Simulation summary

Formula; Symmetry; Case; Functional; Computed band gap Eg [eV]
NiPtCoFe5; P4/mmm, No. 123; -0.8% uniaxial strain along [010]; PBEsol; 0.00